formula; symmetry; theory; result
La7Bi2SbN2; I4/mmm; r²SCAN+rVV10; "mean Bader basin volume (La) 24.4 Å³; mean Bader basin volume (Bi) 50.1 Å³; mean Bader basin volume (Sb) 39.2 Å³; mean Bader basin volume (N) 14.3 Å³"
C15H16FeO2; P2_1; r²SCAN+rVV10; computed least direct gap 3.19 eV